Computed values

r2SCAN+rVV10 gives Cs3LuAs2S8 [P-1] a calculated energy gap of 2.11 eV.
r2SCAN+rVV10 shifted to the HSE06 gap gives C14H20O3 [P-1] a refractive index n (λ → ∞) of 1.63, an electronic contribution to the dielectric constant of 2.66, a RI at 589 nm of 1.65, a long-wavelength Δn of 0.063, a Δn(589 nm) of 0.070 and an Abbe number of 59.
r²SCAN gives Sc8PtIn3 [P6_3mc] a nearest-neighbour Sc–Pt distance of 2.62 Å and a nearest-neighbour Sc–In distance of 2.90 Å.
r2SCAN+U predicts that Cu3TiCl2F6 [P-1] has a Cl quadrupolar coupling constant C_Q (absolute value) of 18.9 MHz and a frequency of the uppermost Cl NQR line of 10.7 MHz.
r2SCAN+rVV10 shifted to the HSE06 gap predicts that KLaS2 [P6_3/mmc] has a refractive index perpendicular to the c axis at 589 nm of 2.28 and a refractive index n in the crystallographic c direction at λ = 589 nm of 2.15.
HSE predicts that BaB2S6 [Cmce] has a calculated energy gap of 3.60 eV.
r²SCAN predicts that Y2RuB10 [Pbam] has a cell volume per atom of 10.3 A^3/atom.
r²SCAN predicts that YMnAl [Pnma] has a ⟨V_Bader⟩(Y) of 17.1 Å³, a ⟨V_Bader⟩(Mn) of 22.7 Å³ and a ⟨V_Bader⟩(Al) of 24.3 Å³.